Calculated properties

LaCo$_4$B (P6/mmm), point defect Y$_{La}$ (18-fold site), 1 in 6; r2SCAN (remark: doubtful); substitutional energy: -1.04 eV
(0 1 0) BaSnO$_3$ surface (C2/c), 10.4 Å film; r2SCAN; ionisation energy: 4.36 eV [experimental value: BaSnO3 (Pm-3m): ionisation energy 7.01 eV]
Sn$_3$Se$_4$ (R$\bar{3}$m), free-standing 2D crystal, 2 layers; rVV10; WF: 5.40 eV
Li2TlAsI6, (11-20) film, about 11 Å thick (on the ordered crystal's own axes); r2SCAN; EA: 4.41 eV
NaRhS$_2$ (P$\bar{3}$m1); HSE12s; bulk modulus B$_0$: 78 GPa
ZrCuGeAs (P4/nmm), (100) surface, 5.5 Å film; r2SCAN; avg. NN distance r$_{NN}$: 2.550 Å; extent of the slab's atomic coordinates along the surface normal: 3.966 Å; shortest nearest-neighbor distance: 2.391 Å
ZrNbRu2 (Fm-3m), (110) surface, 6.7 Å film; TASK (remark: doubtful); DOS within ~0.2 eV of E$_F$: 0.628 states/eV per atom
CuNi$_5$Sb$_2$ (I4/mmm); SG4; DOS within ~0.4 eV of E$_F$: 0.767 states/eV per atom; alloy formation enthalpy from the Pm$\bar{3}$m parent compounds Ni$_3$Sb and Cu$_3$Sb: 11.51 meV atom⁻¹